Crystal, Symmetry, System, Theory, Remark, γ_surf [J/m²]
orthorhombic hafnium digermanide, Cmcm, "(001) facet, film 7.5 angstroms in thickness", DFT-PBEsol, -, 1.36
trigonal AuAg₂, P3̄m1, "(101̄1) facet, film 7.2 angstroms in thickness", PET-OMat-S (machine-learned potential), -, 0.70
BeZnO2, P3m1, "(11-20) surface, 8.9 Å film", DFT-PBE, -, 0.44
rhombohedral Ti₂NO, R3̄m, "(112̄0) facet, film 9.0 angstroms in thickness", DFT (LDA), doubtful: it includes the strain energy of another functional's geometry, 2.80